Calculated properties

* ScNi2Al [Fm-3m], neutral Ni vacancy, Ni-rich: r2SCAN meta-GGA energy of formation 0.74 eV
* cubic zirconium vanadate [Pa3̄, cubic], neutral O-site vacancy (v_O), O-rich chemical potentials: r2SCAN meta-GGA energy of formation 4.95 eV
* Ta₂N₃ [P4̄m2, tetragonal], neutral N-site vacancy (VN), N-rich chemical potentials: DFT-LDA energy of formation 2.55 eV
* pure-silica chabazite (SiO2) [R-3m], neutral Si vacancy, Si-rich: r2SCAN meta-GGA energy of formation 14.98 eV
* scheelite-type zirconium silicate, neutral Si-site vacancy (VSi), Si-rich chemical potentials: r2SCAN meta-GGA energy of formation 13.93 eV
* AgNbSe₃ [Cmcm, orthorhombic], neutral Se-site vacancy (VSe), Se-rich chemical potentials: r2SCAN meta-GGA energy of formation 1.42 eV
* La₂CuFeO₆ [R3̄, rhombohedral], neutral O-site vacancy (VO), O-rich chemical potentials: r2SCAN+U energy of formation 2.61 eV
* LiMg₂AlSe₄ [Pc, monoclinic], neutral Al-site vacancy (VAl), Al-rich chemical potentials: r2SCAN meta-GGA energy of formation 6.07 eV
* TaNbW₂S₈ [Pmm2, orthorhombic], neutral S-site vacancy (VS), S-rich chemical potentials: r2SCAN+rVV10 energy of formation 3.06 eV
* Ba₂CuFeO₅ [P4/mmm, tetragonal], neutral O-site vacancy (VO), O-rich chemical potentials: r2SCAN+U energy of formation 1.34 eV
* Ba₁₆Mn₁₆O₄₁ [C2/m, monoclinic], neutral O-site vacancy (VO), O-rich chemical potentials: r2SCAN+U energy of formation 1.39 eV
* alpha-NaAlO2 [R-3m], neutral Al vacancy, Al-rich: r2SCAN meta-GGA energy of formation 12.67 eV
* orthorhombic silver chromate, neutral O-site vacancy (VO), O-rich chemical potentials: r2SCAN+U energy of formation 2.91 eV
* sulvanite-type copper vanadium selenide, neutral Se-site vacancy (v_Se), Se-rich chemical potentials: r2SCAN meta-GGA energy of formation 3.55 eV
* double perovskite Ba₂ScTaO₆ [Fm3̄m, cubic], neutral O-site vacancy (VO), O-rich chemical potentials: r2SCAN meta-GGA energy of formation 6.98 eV
* NaMn₂O₄ [P2/m, monoclinic], neutral O-site vacancy (VO), O-rich chemical potentials: r2SCAN+U energy of formation 2.94 eV
* KCuSe [P63/mmc], neutral Se vacancy, Se-rich: r2SCAN meta-GGA energy of formation 3.68 eV
* Ag3NbSe4 [P-43m], neutral Se vacancy, Se-rich: r2SCAN+rVV10 energy of formation 2.34 eV
* MgAl2Ge2Se6 [I-42m], neutral Ge vacancy, Ge-rich: r2SCAN+rVV10 energy of formation 2.17 eV
* BaCuB2O5 [C2], neutral O vacancy, O-rich: r2SCAN meta-GGA energy of formation 4.49 eV
* olivine-type beryllium aluminate, neutral Al-site vacancy (VAl), Al-rich chemical potentials: r2SCAN meta-GGA energy of formation 12.83 eV
* CsRbCo₂O₄ [I4̄, tetragonal], neutral O-site vacancy (VO), O-rich chemical potentials: r2SCAN+U energy of formation 2.20 eV
* Na₂CdSiO₄ [I4̄, tetragonal], neutral Cd-site vacancy (VCd), Cd-rich chemical potentials: DFT (PBEsol) energy of formation 5.19 eV